Within LAK on r2SCAN geometries, a Ga atom (bonded to 4 O; 3.26 Å from the defect) at interstitial H (charge -1; as H on metal; nearest metals Zn at 1.7 Å, Ga at 1.7 Å, Zn at 2.5 Å, Ga at 2.9 Å and Ga at 3.1 Å) in amorphous Ga-Zn mixed oxide with a molar Ga-to-Zn ratio of 5:1 (remark: such values missed their lab check; a learned potential made the glass; usually not the lowest form at this charge) is found to have a C_Q (e²qQ/h) of ⁷¹Ga of 14.0 MHz. A Ga atom (bonded to 3 O and 1 H; to 4 O without the defect; 1.73 Å from the defect) at an O vacancy holding two H (charge 0; as two H on metals; the missing O was bonded to 3 Ga; nearest metals Ga at 1.8 Å, Ga at 2.1 Å, Ga at 2.2 Å, Zn at 3.4 Å and Ga at 3.5 Å) in amorphous Ga-Zn mixed oxide with a molar Ga-to-Zn ratio of 2:1 was studied in HSE06 on r2SCAN geometries (remark: such values missed their lab check; a learned potential made the glass), where its C_Q (e²qQ/h) of ⁷¹Ga equals 29.4 MHz. Within HSE06 on r2SCAN geometries, a Ga atom (bonded to 5 O; to 6 O without the defect; 3.26 Å from the defect) at interstitial H (charge -1; as a hydroxyl; nearest metals Ga at 2.5 Å, Ga at 2.5 Å, Ga at 2.7 Å, Ga at 2.9 Å and Ga at 3.1 Å) in non-crystalline Ga₂O₃ (remark: such values missed their lab check; a learned potential made the glass; metals trap two of the electrons) is found to have a C_Q (e²qQ/h) of ⁷¹Ga of -6.8 MHz. A Ga atom (bonded to 4 O; 3.54 Å from the defect) at an O vacancy holding two H (charge 0; as two H on metals; the missing O was bonded to 2 Ga and 1 Zn; nearest metals Ga at 1.8 Å, Ga at 2.4 Å, Zn at 2.6 Å, Ga at 3.0 Å and Ga at 3.6 Å) in amorphous phase of In-Ga-Zn-O with 1:4:1 cation stoichiometry was studied in DFT-r2SCAN (remark: such values missed their lab check; a learned potential made the glass; includes a lasting rearrangement of the glass), where its C_Q (e²qQ/h) of ⁷¹Ga equals 20.2 MHz and its EFG tensor asymmetry equals 0.85. Within HSE06 on r2SCAN geometries, a Ga atom (bonded to 4 O; 2.89 Å from the defect) at an O vacancy (charge +2; the missing O was bonded to 2 Ga and 1 Zn; nearest metals Zn at 2.5 Å, Ga at 2.9 Å, Ga at 2.9 Å, Zn at 2.9 Å and Ga at 3.1 Å) in amorphous Ga-Zn oxide (Ga:Zn = 1:1) (remark: such values missed their lab check; a learned potential made the glass; includes a lasting rearrangement of the glass; the sign means little, as η is near 1) is found to have a C_Q (e²qQ/h) of ⁷¹Ga of -23.4 MHz. A Ga atom (bonded to 4 O at 1.82 to 1.96 Å) in amorphous In-Ga mixed oxide with a molar In-to-Ga ratio of 1:5 (defect-free quenched configuration #6) was studied in HSE06 on r2SCAN geometries (remark: such values missed their lab check; a learned potential made the glass), where its C_Q (e²qQ/h) of ⁷¹Ga equals -20.2 MHz. Within HSE06 on r2SCAN geometries, a Ga atom (bonded to 4 O; to 5 O without the defect; 1.97 Å from the defect) at an O vacancy with two H 3.5 and 4.1 Å away (charge 0; as two H on metals; the missing O was bonded to 1 In and 2 Ga; the metals nearest to the vacant site are Ga at 2.0 Å, In at 2.0 Å, Ga at 2.3 Å, In at 3.0 Å and In at 3.5 Å) in amorphous In-Ga mixed oxide with a molar In-to-Ga ratio of 1:2 (remark: such values missed their lab check; a learned potential made the glass) is found to have a C_Q (e²qQ/h) of ⁷¹Ga of 32.1 MHz. A Ga atom (bonded to 4 O; 3.95 Å from the defect) at an O vacancy holding one H (charge +1; as H on metal; the missing O was bonded to 1 In, 1 Ga and 1 Zn; nearest metals Zn at 1.8 Å, In at 2.0 Å, Ga at 2.5 Å, Ga at 3.3 Å and In at 3.7 Å) in InGaZnO₄ quenched into the amorphous state at 3 K ps⁻¹ was studied in LAK on r2SCAN geometries (remark: such values missed their lab check; a learned potential made the glass), where its C_Q (e²qQ/h) of ⁷¹Ga equals -21.0 MHz. Within DFT-r2SCAN, a Ga atom (bonded to 5 O; 2.54 Å from the defect) at interstitial H (charge +1; as a hydroxyl; nearest metals Zn at 2.5 Å, Ga at 2.5 Å, Zn at 2.5 Å, In at 2.7 Å and In at 2.7 Å) in amorphous In-Ga-Zn oxide (In:Ga:Zn = 2:1:2) (remark: such values missed their lab check; a learned potential made the glass; includes a lasting rearrangement of the glass) is found to have a C_Q (e²qQ/h) of ⁷¹Ga of -20.9 MHz and an EFG tensor asymmetry of 0.56. Within HSE06 on r2SCAN geometries, a Ga atom (neighbours O at 1.86, 1.87 and 1.90 Å; H at 1.57 Å; nearest metal Zn at 2.99 Å; 1.57 Å from the defect) at an O vacancy holding two H (charge +2; as one H on metal and a hydroxyl; the missing O was bonded to 2 Ga and 1 Zn; nearest metals Ga at 1.6 Å, Zn at 2.7 Å, Ga at 2.8 Å, Ga at 2.8 Å and Ga at 3.1 Å) in amorphous phase of In-Ga-Zn-O with 1:2:1 cation stoichiometry (remark: such values missed their lab check; a learned potential made the glass) is found to have a C_Q (e²qQ/h) of ⁷¹Ga of 28.5 MHz and an EFG tensor asymmetry of 0.75. Within LAK on r2SCAN geometries, a Ga atom (bonded to 4 O; 2.44 Å from the defect) at interstitial H (charge -1; as a hydroxyl; nearest metals Ga at 2.4 Å, In at 2.8 Å, In at 3.0 Å, In at 3.2 Å and Ga at 3.2 Å) in amorphous phase of In-Ga-Zn-O with 3:2:1 cation stoichiometry (remark: such values missed their lab check; a learned potential made the glass; it may ionize in a larger cell; metals trap two of the electrons, and in HSE06 such forms are almost never as stable as charge +1; includes a lasting rearrangement of the glass) is found to have a C_Q (e²qQ/h) of ⁷¹Ga of 21.8 MHz. A Ga atom (bonded to 4 O; 3.86 Å from the defect) (the lower in coupling of 2 such) at an O vacancy with one H 3.0 Å away (charge -1; as H on metal; the missing O was bonded to 1 In and 2 Zn; the metals nearest to the vacant site are In at 1.5 Å, Zn at 1.7 Å, Zn at 2.6 Å, Ga at 3.1 Å and Zn at 3.1 Å) in amorphous phase of In-Ga-Zn-O with 1:1:4 cation stoichiometry was studied in HSE06 on r2SCAN geometries (remark: such values missed their lab check; a learned potential made the glass; metals trap two of the electrons, and in HSE06 such forms are almost never as stable as charge +1), where its C_Q (e²qQ/h) of ⁷¹Ga equals -24.4 MHz. Within DFT-r2SCAN, a Ga atom (bonded to 4 O; 2.87 Å from the defect) at an O vacancy with one H 2.9 Å away (charge -1; as H on metal; the missing O was bonded to 2 In, 1 Ga and 1 Zn; the metals nearest to the vacant site are Ga at 1.6 Å, In at 1.9 Å, Zn at 2.3 Å, In at 2.3 Å and Zn at 3.0 Å) in amorphous In-Ga-Zn oxide (In:Ga:Zn = 2:1:1) (remark: such values missed their lab check; a learned potential made the glass; it may ionize in a larger cell; metals trap two of the electrons, and in HSE06 such forms are almost never as stable as charge +1; the sign means little, as η is near 1) is found to have a C_Q (e²qQ/h) of ⁷¹Ga of -15.5 MHz and an EFG tensor asymmetry of 0.95. Within DFT-r2SCAN, a Ga atom (bonded to 4 O; 3.64 Å from the defect) at interstitial H (charge -1; as H on metal; nearest metals Ga at 1.6 Å, Zn at 2.9 Å, Zn at 3.1 Å, Ga at 3.2 Å and Zn at 3.4 Å) in amorphous Ga-Zn oxide (Ga:Zn = 1:2) (remark: such values missed their lab check; a learned potential made the glass; usually not the lowest form at this charge; the sign means little, as η is near 1) is found to have a C_Q (e²qQ/h) of ⁷¹Ga of 15.3 MHz and an EFG tensor asymmetry of 0.98. A Ga atom (bonded to 4 O; 3.44 Å from the defect) at an O vacancy holding one H (charge -1; as H on metal; the missing O was bonded to 2 In, 1 Ga and 1 Zn; nearest metals Ga at 2.1 Å, In at 2.2 Å, Zn at 2.2 Å, In at 2.4 Å and Zn at 3.2 Å) in amorphous In-Ga-Zn oxide (In:Ga:Zn = 1:3:2) was studied in DFT-r2SCAN (remark: such values missed their lab check; a learned potential made the glass; it may ionize in a larger cell; metals trap two of the electrons, and in HSE06 such forms are almost never as stable as charge +1), where its C_Q (e²qQ/h) of ⁷¹Ga equals 14.3 MHz and its EFG tensor asymmetry equals 0.60. A Ga atom (bonded to 4 O at 1.84 to 1.89 Å) in amorphous phase of In-Ga-Zn-O with 10:1:1 cation stoichiometry (defect-free quenched configuration #5) was studied in HSE06 on r2SCAN geometries (remark: such values missed their lab check; a learned potential made the glass), where its C_Q (e²qQ/h) of ⁷¹Ga equals -16.6 MHz.